Computed values

[r²SCAN] InZn3AgS5 (P1, triclinic), (012) face: γ_surf = 0.45 J/m²
[r2SCAN+rVV10] Fe3Al2Si3 (P-1): total magnetic moment per atom = 0.00 Bohr magnetons per atom
[r2SCAN+rVV10] monoclinic ThC2: crystallographic density Dx = 9.14 g/cc, signed distance to the hull of all other phases (positive above) = -66 meV/atom, cohesive energy = 7.66 eV per atom, electronic DOS g(EF) = 0.33 per eV per atom [observed: density = 8.96 g/cm³ (monoclinic), cohesive energy = 7.35 eV per atom (monoclinic, atomization energy from thermochemical data at 298 K)]
[r²SCAN] In5Mg2 (C2/c, monoclinic), (51-1) face: WF = 3.85 eV
[r2SCAN+rVV10] AgRhMg2 (P4/mmm, tetragonal): G-modulus = 45 GPa, Young's modulus = 116 GPa
[r²SCAN] chalcopyrite MgGeP2: high-frequency dielectric constant ε∞ (r2SCAN) = 8.38
[r²SCAN] WTa2 (I4/mmm, tetragonal), (110) face: WF = 4.82 eV
[r2SCAN+U ΔSCF, scaled to measurement] YRbO2 (R-3m, rhombohedral): predicted lowest Ce³⁺ 4f → 5d excitation energy = 2.20 eV
[r2SCAN+rVV10] Ru2TaSc (Fm-3m, cubic), (221) face: WF = 3.88 eV
[HSE06 with spin-orbit coupling] SbAs3Te6 (P21/m, monoclinic): minimum direct gap minus fundamental gap from HSE06 with spin-orbit coupling = 0.04 eV, decrease in the HSE06 bandgap on including SOC = 0.13 eV
[r²SCAN] D019 Mn3Ga (P63/mmc), (10-10) surface: adsorption energy E_ads of H at the r2SCAN level = -0.46 eV, adsorption energy E_ads of O at the r2SCAN level = -1.40 eV, difference in adsorption energies (H minus O) at the r²SCAN level = 0.93 eV
[r²SCAN] hexagonal ZnS, (11-20) face (remark: on (11−20), next to S and Zn): ΔE‡_diss(H2*, r²SCAN) = 1.18 eV, r2SCAN H2(g) dissociative chemisorption barrier = 1.125 eV, final-state energy for H2 dissociation onto adjacent sites (r2SCAN) = 0.91 eV, ETS(H2 dissociation, r²SCAN) = 1.13 eV
[r²SCAN] NiSc3Si2 (Pnma, orthorhombic): cell volume per atom = 18.1 Å^3/atom
[HSE] Bi2Te2O7 (C2/m, monoclinic): min[E_CB2(k) − E_CB1(k)] for k near the CBM (HSE06, up to 5 eV) = 0.11 eV
[r²SCAN] InBaAs (P4/nmm, tetragonal): total magnetic moment per atom = 0.00 Bohr magnetons per atom
[the study of a defect in HSE06 (with r2SCAN's lattice and size correction)] Sn2Be2As3P (C2, monoclinic), Te_As: HSE06 donor charge transition level below the conduction band minimum = 0.12 eV, deepest defect energy level above the VBM or below the CBM, whichever is closer (DFT-HSE06) = 0.12 eV
[r2SCANh] Sr8Hf7TiN16 (C2/m): formation enthalpy = -1.56 eV per atom
[r²SCAN] Hf4Zr3N8 (C2/m): G-modulus = 172 GPa, Young's modulus = 417 GPa
[r²SCAN] NiYBC (P4/nmm, tetragonal), (001) face, nonmagnetic calculation: γ_surf = 1.44 J/m²
[r²SCAN] Zn2NCl (Pna21, orthorhombic), (100) face: γ_surf = 0.73 J/m²
[HSE06 with spin-orbit coupling] Li2Se2 (P-1, triclinic): theoretical band-gap energy = 1.51 eV
[r2SCAN, against HSE06's band edges] Zn7MgO8 (P3m1, trigonal), Au_Zn: donor level below the CBM = 1.94 eV, acceptor level position above Ev = 1.78 eV, deepest defect level measured from the nearest band edge = 1.04 eV
[r2SCAN+D4] Zr(HPO3)2 (P-3m1): compression modulus = 41 GPa
[r²SCAN] PbAl12 (I4/mmm, tetragonal), (111) face: γ_surf = 0.81 J/m²
[r2SCAN+U] RbVMo2O8 (P-3m1): crystallographic density Dx = 3.60 g/cc, signed distance to the hull of all other phases (positive above) = 1 meV/atom
[HSE] layered perovskite Nb2Sr2O7 (Cmc21, orthorhombic): total magnetic moment per atom = 0.00 Bohr magnetons per atom
[r²SCAN] Ni9Sr2Sb (Cmmm, orthorhombic): formation energy of the most stable exchange antisite pair = 0.08 eV
[r²SCAN] rhombohedral Ti2CuS4, (01-12) face: γ_surf = 0.52 J/m²
[r²SCAN] RuPdAl2 (P4/mmm): crystallographic density Dx = 7.95 g/cc, signed distance to the hull of all other phases (positive above) = -11 meV/atom, cohesive energy = 5.30 eV per atom, electronic DOS g(EF) = 0.19 per eV per atom
[r²SCAN] Cs3As5O9 (P31m, trigonal): total magnetic moment per atom = 0.00 Bohr magnetons per atom
[rev-vdW-DF2] Ne63Tl (Fm-3m, cubic): cell volume per atom = 24.4 Å^3/atom
[r²SCAN] CdHg3Se4 (Pmn21, orthorhombic): cell volume per atom = 29.4 Å^3/atom